Computed values

According to PBE0, K4ZnCdPbSn (space group No. 8) has a calculated band gap of 1.0 eV. At the DFT-PBEsol level, WPt2Pd2 (space group No. 12) shows a volume of 15 Å³ per atom. According to DFT-r2SCAN, LaPt2Ga2 (space group No. 129) has a formation energy of -1.1 eV per atom. According to DFT-HSE06, Ba2Sr2AgAuO4F2 (space group C2/m) (4 + 4 superlattice) has a mean distance from Ba to its 3 nearest neighbours of 2.514 Å and a mean distance from Sr to its 3 nearest neighbours of 2.388 Å. According to PET-OMat-S (machine-learned potential), Rb2Cd2SbBi (space group No. 99) has a formation energy of -0.3 eV per atom. According to SCAN+rVV10, L10 VPt has a density of states within about 0.4 eV of the Fermi level of 0.681 states/eV per atom. According to DFT-HSE06, RbKAgP (space group No. 40) has a calculated band gap of 1.9 eV. According to PET-OMat-S (machine-learned potential), Ti2Fe4AlGa (space group P4/mmm) (1 + 1 superlattice) has a formation energy of -0.3 eV per atom.